At the HSE06 + SOC level, holes in Hg2GeSiAs4 (I-4) shows a Seebeck coefficient S at T = 600 K and doping concentration 1e+18 cm⁻³ of 6 μV/K, a Seebeck coefficient S at T = 600 K and doping concentration 1e+19 cm⁻³ of 268 μV/K, a Seebeck coefficient S at T = 600 K and doping concentration 1e+20 cm⁻³ of 160 μV/K and a Seebeck coefficient S at T = 600 K and doping concentration 1e+21 cm⁻³ of 71 μV/K. According to HSE06 + SOC, electrons in 10H-ZnS (P63mc) has a Seebeck coefficient S at T = 600 K and doping concentration 1e+18 cm⁻³ of -377 μV/K, a Seebeck coefficient S at T = 600 K and doping concentration 1e+19 cm⁻³ of -190 μV/K and a Seebeck coefficient S at T = 600 K and doping concentration 1e+20 cm⁻³ of -60 μV/K. At the HSE06 + SOC level, negative charge carriers (e⁻) in C4H2KN3O (P2_1/c, No. 14) (remark: The electrons are so heavy that they may hop rather than move in bands, which the calculation assumes) shows a Seebeck coefficient S at T = 600 K and doping concentration 1e+18 cm⁻³ of -762 μV/K, a Seebeck coefficient S at T = 600 K and doping concentration 1e+19 cm⁻³ of -564 μV/K, a Seebeck coefficient S at T = 600 K and doping concentration 1e+20 cm⁻³ of -365 μV/K and a Seebeck coefficient S at T = 600 K and doping concentration 1e+21 cm⁻³ of -161 μV/K. At the HSE06 + SOC level, hole-type charge carriers in half-Heusler TiRhBi shows a Seebeck coefficient S at T = 600 K and doping concentration 1e+18 cm⁻³ of 681 μV/K, a Seebeck coefficient S at T = 600 K and doping concentration 1e+19 cm⁻³ of 483 μV/K, a Seebeck coefficient S at T = 600 K and doping concentration 1e+20 cm⁻³ of 289 μV/K and a Seebeck coefficient S at T = 600 K and doping concentration 1e+21 cm⁻³ of 127 μV/K.